DFT results

| Compound | Symmetry | System | Theory | Remark | Result |
|---|---|---|---|---|---|
| initially unpassivated molybdenum (110) surface with hydrogen adsorbed to an areal density of 21.5 atoms/nm² | - | 0.84 nm² cell | r2SCAN+rVV10 | this method missed its lab check on level shifts | surface work function 4.97 eV; work function shift with respect to the unmodified surface 0.31 eV |
| Al(CH<sub>3</sub>) on γ-phase TiAl(110) with Al termination | - | 1.37 nm² cell | rev-vdW-DF2 | - | φ (coverage 0.7 nm⁻²) 4.21 eV; layer-averaged Bader charge of the adsorbates at a surface density of 0.7 nm⁻² -0.11 e; φ (coverage 4.4 nm⁻²) 4.02 eV; layer-averaged Bader charge of the adsorbates at a surface density of 4.4 nm⁻² -0.15 e; φ (coverage 5.8 nm⁻²) 4.14 eV; φ (coverage 7.3 nm⁻²) 4.22 eV |
| adlayer of atomic N on Mo/N-terminated β-Mo2N(001) | - | 1.08 nm² cell | rev-vdW-DF2 | - | φ (coverage 16.7 nm⁻²) 7.92 eV; layer-averaged Bader charge of the adsorbates at a surface density of 16.7 nm⁻² -0.85 e |
| an adlayer of SiCl on Si-terminated Mo5Si3(110) | - | 1.01 nm² cell | rev-vdW-DF2 | - | φ (coverage 1.0 nm⁻²) 4.95 eV; layer-averaged Bader charge of the adsorbates at a surface density of 1.0 nm⁻² -0.09 e; φ (coverage 2.0 nm⁻²) 4.96 eV; layer-averaged Bader charge of the adsorbates at a surface density of 2.0 nm⁻² -0.09 e; φ (coverage 3.0 nm⁻²) 4.98 eV; layer-averaged Bader charge of the adsorbates at a surface density of 3.0 nm⁻² -0.09 e |
| Rh (rhodium) | Fm-3m | freestanding 1.32 nm (111) film, 6 atomic layers | RPBE on rescaled r2SCAN geometries | this method missed its lab check on elements' work functions | Φ 4.96 eV |
| pseudomorphic Ir on W(100) | - | 1 monolayer | r2SCAN+rVV10 | the slab's magnetism may be an artefact | surface work function 5.26 eV; shortest distance between the first layer and substrate W atoms 2.56 Å; net atomic charge from Bader analysis, per first-layer atom -0.87 e; absolute value of the Hirshfeld-projected spin moment per atom, top layer 0.20 μ_B; d-band center (ε<sub>d</sub>) of the topmost layer relative to E<sub>F</sub> -2.39 eV |
| adlayer of CuCp on Al-terminated θ-CuAl2(001) | - | 1.83 nm² cell | rev-vdW-DF2 | - | φ (coverage 0.5 nm⁻²) 3.99 eV; layer-averaged Bader charge of the adsorbates at a surface density of 0.5 nm⁻² -1.11 e; φ (coverage 1.6 nm⁻²) 3.82 eV; layer-averaged Bader charge of the adsorbates at a surface density of 1.6 nm⁻² -1.91 e; φ (coverage 2.7 nm⁻²) 4.04 eV; layer-averaged Bader charge of the adsorbates at a surface density of 2.7 nm⁻² -1.13 e |
| coherently strained Cu on Ni(100) | - | 2 monolayers | r2SCAN+rVV10 | - | surface work function 4.68 eV; shortest distance between the first layer and substrate Ni atoms 2.51 Å; net atomic charge from Bader analysis, per first-layer atom 0.03 e; absolute value of the Hirshfeld-projected spin moment per atom, top layer 0.00 μ_B; d-band center (ε<sub>d</sub>) of the topmost layer relative to E<sub>F</sub> -2.54 eV |
| adlayer of ScCp on Al/Sc-terminated Al3Sc(111) | - | 1.16 nm² cell | rev-vdW-DF2 | - | φ (coverage 0.9 nm⁻²) 3.83 eV; layer-averaged Bader charge of the adsorbates at a surface density of 0.9 nm⁻² 0.76 e; φ (coverage 1.7 nm⁻²) 3.54 eV; layer-averaged Bader charge of the adsorbates at a surface density of 1.7 nm⁻² 0.65 e; φ (coverage 2.6 nm⁻²) 3.83 eV; layer-averaged Bader charge of the adsorbates at a surface density of 2.6 nm⁻² 0.72 e |
| single Ir atom on freestanding graphene with a H-terminated four-atom hole (one C and its three neighbours), one H on each of 6 rim atoms | - | where it lands, in a periodic sheet of 74 atoms | r2SCAN+rVV10 | - | work function on the side with the atom 4.19 eV |
| Nb | Im-3m | free-standing 2.97 nm thick (111) film, 31 atomic layers | RPBE on rescaled r2SCAN geometries | this method missed its lab check on elements' work functions | Φ 3.68 eV |
| bare tungsten(110) | - | full inhibitor layer of 1,3-dimethylimidazol-2-ylidene (bound by IMe → C5H7N2* + ½ H2), 1.48 nm² cell, 3.4 molecules per nm² | r2SCAN+rVV10 | the full layer is bonded otherwise than a lone molecule | work function (WF) 1.91 eV |